Crystal & Space group & System & Theory & Result & experiment \\
\hline
ZrPt$_{2}$Si$_{3}$ & Pmc2$_{1}$, no. 26 & - & DFT-r2SCAN & ρ 9.605 g/cc; mean NN distance 2.448 angstrom; a-axis lattice constant 3.657 angstrom; b-axis length 9.717 angstrom; lattice constant c 5.504 angstrom; Zr-site bond length averaged over the 10 nearest neighbours 2.872 angstrom & - \\
Ru4GeSi & P-6m2 & - & DFT-PBEsol & ρ 10.44 g/cc; mean NN distance 2.480 angstrom; a-axis lattice constant 4.205 angstrom; lattice constant c 5.246 angstrom; average Ru-site bond length (first coordination sphere) 2.698 angstrom & - \\
AgGaO$_{2}$ & R3m, no. 160 & - & DFT-PBEsol & ρ 6.575 g/cc; mean NN distance 1.936 angstrom; a-axis lattice constant 3.144 angstrom; lattice constant c 18.55 angstrom; Ag-site bond length averaged over the 3 nearest neighbours 2.276 angstrom & - \\
HfVNbN$_{3}$ & Imm2, no. 44 & - & DFT-PBEsol & ρ 9.828 g/cc; mean NN distance 2.116 angstrom; a-axis lattice constant 3.058 angstrom; b-axis length 4.315 angstrom; lattice constant c 9.332 angstrom; V-site bond length averaged over the 6 nearest neighbours 2.164 angstrom & - \\
La3BiAl2O9 & P4/mmm & - & DFT-PBE & ρ 6.843 g/cc; mean NN distance 2.101 angstrom; a-axis lattice constant 4.100 angstrom; lattice constant c 11.89 angstrom; Bi-site bond length averaged over the 6 nearest neighbours 2.142 angstrom & - \\
WRe3O12 & Pmm2 & - & rVV10 & ρ 7.707 g/cc; mean NN distance 1.821 angstrom; a-axis lattice constant 3.777 angstrom; b-axis length 3.797 angstrom; lattice constant c 14.04 angstrom; Re-site bond length averaged over the 5 nearest neighbours 1.889 angstrom & - \\
RuO2 & I41/amd & - & DFT-PBEsol & ρ 6.229 g/cc; mean NN distance 1.960 angstrom; a-axis lattice constant 3.807 angstrom; lattice constant c 9.793 angstrom; shortest distance between ruthenium and a neighbouring atom 1.960 angstrom & RuO2 (P42/mnm): density = 7.06 g/cm³ \\
PbZnS$_{2}$ & P-6m2, no. 187 & - & DFT-PBEsol & ρ 5.481 g/cc; mean NN distance 2.661 angstrom; a-axis lattice constant 4.608 angstrom; lattice constant c 5.546 angstrom; Pb-site bond length averaged over the 3 nearest neighbours 2.661 angstrom & - \\
CoNi2Si & Fm-3m & - & DFT-PBEsol & ρ 8.097 g/cc; mean NN distance 2.388 angstrom; a-axis lattice constant 5.514 angstrom; Co-site bond length averaged over the 8 nearest neighbours 2.388 angstrom & - \\
LuLiH$_{2}$F$_{2}$ & R3m, no. 160 & - & PBE+D3(BJ) & ρ 5.322 g/cc; mean NN distance 2.155 angstrom; a-axis lattice constant 3.691 angstrom; lattice constant c 17.60 angstrom; Lu-site bond length averaged over the 8 nearest neighbours 2.170 angstrom & - \\
Sr$_{3}$Ti$_{2}$ZrO$_{9}$ & P4/mmm, no. 123 & - & DFT-PBE & ρ 5.042 g/cc; mean NN distance 2.142 angstrom; a-axis lattice constant 4.036 angstrom; lattice constant c 12.01 angstrom; Zr-site bond length averaged over the 6 nearest neighbours 2.054 angstrom & - \\
BiScO$_{3}$ & I4/mcm, no. 140 & - & DFT-r2SCAN & ρ 7.720 g/cc; mean NN distance 2.139 angstrom; a-axis lattice constant 5.663 angstrom; lattice constant c 8.099 angstrom; Sc-site bond length averaged over the 6 nearest neighbours 2.073 angstrom & - \\
SrCaHf$_{2}$O$_{6}$ & P4/mmm, no. 123 & - & DFT (LDA) & ρ 7.232 g/cc; mean NN distance 2.195 angstrom; a-axis lattice constant 5.734 angstrom; lattice constant c 4.054 angstrom; Hf-site bond length averaged over the 6 nearest neighbours 2.027 angstrom & - \\
LiPdGa2 & Fm-3m & +0.8% biaxial strain in the (001) plane & DFT-PBEsol & ρ 7.392 g/cc; mean NN distance 2.642 angstrom; shortest bond length from Pd to its first coordination sphere 2.642 angstrom; distance from palladium to the furthest atom in its first coordination sphere 2.642 angstrom; lattice strain perpendicular to the (001) planes -1.171 % & - \\
ordered W$_{0.5}$Mo$_{0.5}$O$_{3}$ & Fm-3m, no. 225 & biaxial ε$_{∥}$ = +2%, (001) plane & DFT-PBEsol & ρ 5.510 g/cc; mean NN distance 1.887 angstrom; shortest bond length from O to its first coordination sphere 1.845 angstrom; distance from oxygen to the furthest atom in its first coordination sphere 1.956 angstrom; lattice strain perpendicular to the (001) planes -0.252 % & - \\
Ba$_{2}$CoS$_{2}$Br$_{2}$ & I4/mmm, no. 139 & alternating spin-up and spin-down (110) planes & DFT-PBE & ρ 4.712 g/cc; mean NN distance 2.821 angstrom & - \\
moncheite (PtTe$_{2}$) & - & - & r2SCAN+D3(BJ) & ρ 10.10 g/cc; mean NN distance 2.700 angstrom; a-axis lattice constant 4.041 angstrom; lattice constant c 5.232 angstrom; Te-site bond length averaged over the 3 nearest neighbours 2.700 angstrom & density = 10.16 g/cm³ (moncheite), a = 4.018, c = 5.212 Å (CdI2 type) \\
Ta$_{2}$NbBiO$_{10}$ & Amm2, no. 38 & - & DFT-PBE & ρ 5.394 g/cc; mean NN distance 1.903 angstrom; a-axis lattice constant 7.254 angstrom; b-axis length 7.238 angstrom; lattice constant c 9.660 angstrom; Bi-site bond length averaged over the 3 nearest neighbours 2.035 angstrom & - \\
InB$_{5}$P$_{6}$ & Amm2, no. 38 & - & rev-vdW-DF2 & ρ 2.823 g/cc; mean NN distance 1.904 angstrom; a-axis lattice constant 7.013 angstrom; b-axis length 3.308 angstrom; lattice constant c 17.99 angstrom; In-site bond length averaged over the 3 nearest neighbours 2.287 angstrom & - \\
NbFeCo3Cu3 & P-4m2 & - & DFT-PBEsol & ρ 9.296 g/cc; mean NN distance 2.496 angstrom; a-axis lattice constant 3.578 angstrom; lattice constant c 7.201 angstrom; Nb-site bond length averaged over the 12 nearest neighbours 2.570 angstrom & - \\
CuPbAs & P4$_{2}$/mmc, no. 131 & - & DFT-PBEsol & ρ 7.420 g/cc; mean NN distance 2.481 angstrom; a-axis lattice constant 4.491 angstrom; lattice constant c 7.673 angstrom; Cu-site bond length averaged over the 2 nearest neighbours 2.245 angstrom & - \\
NbCrN$_{2}$ & P-6m2, no. 187 & - & DFT-PBE & ρ 7.422 g/cc; mean NN distance 2.114 angstrom; a-axis lattice constant 2.861 angstrom; lattice constant c 5.457 angstrom; Cr-site bond length averaged over the 6 nearest neighbours 2.084 angstrom & - \\
Sr$_{4}$MgHf$_{3}$O$_{10}$ & I-4m2, no. 119 & - & DFT-PBEsol & ρ 5.972 g/cc; mean NN distance 2.283 angstrom; a-axis lattice constant 4.066 angstrom; lattice constant c 36.00 angstrom; average Hf-site bond length (first coordination sphere) 2.036 angstrom & - \\
NiSnC & F-43m & - & DFT-PBEsol & ρ 7.545 g/cc; mean NN distance 2.383 angstrom; a-axis lattice constant 5.504 angstrom; Sn-site bond length averaged over the 4 nearest neighbours 2.383 angstrom & - \\